DFT results

VK2CS [P-6m2] by DFT (LDA) => electronic density of states near the Fermi level (within about 0.2 eV) 0.654 states/eV per atom, spin polarisation in the vicinity of the Fermi level 31.98 %, maximum local spin moment 1.207 Bohr magnetons
MoSnS4 [Cmmm], at 3 GPa by DFT-PBE => electronic density of states near the Fermi level (within about 0.2 eV) 0.556 states/eV per atom
MoTaN2 [P-3m1] by RPBE => electronic density of states near the Fermi level (within about 0.2 eV) 0.410 states/eV per atom, ⟨vF⟩ 5.987 10⁵ m/s
AuCu3-type In3Y [Pm-3m] by DFT-PBEsol => electronic density of states near the Fermi level (within about 0.2 eV) 0.470 states/eV per atom, modulus of rigidity (Hill average) 30.41 GPa, aggregate Young's modulus Y (VRH) 78.52 GPa, C11 100.5 GPa, C12 43.75 GPa, C44 31.85 GPa
Sn2Ag3Cu3 [Pm] by SCAN (remark: doubtful) => electronic density of states near the Fermi level (within about 0.2 eV) 0.358 states/eV per atom
Ni2PtFe [Pmmm] by LAK => electronic density of states near the Fermi level (within about 0.2 eV) 0.661 states/eV per atom, ⟨vF⟩ 3.746 10⁵ m/s, spin polarisation in the vicinity of the Fermi level -61.12 %, maximum local spin moment 3.255 Bohr magnetons
hcp nickel, +3% biaxial strain in the (0001) plane by revPBE => electronic density of states near the Fermi level (within about 0.2 eV) 2.195 states/eV per atom, spin polarisation in the vicinity of the Fermi level -84.11 %, maximum local spin moment 0.659 Bohr magnetons, elastic strain energy 17.51 meV/atom, mean in-plane stress (negative in compression) 9.705 GPa [lab value: unstrained Ni (fcc, Fm-3m): ordered moment = 0.6 μB (for Ni, 0 K, neutron diffraction)]
TiZrHfN3 [P3m1], +3% biaxial strain in the (0001) plane by SCAN => electronic density of states near the Fermi level (within about 0.2 eV) 0.340 states/eV per atom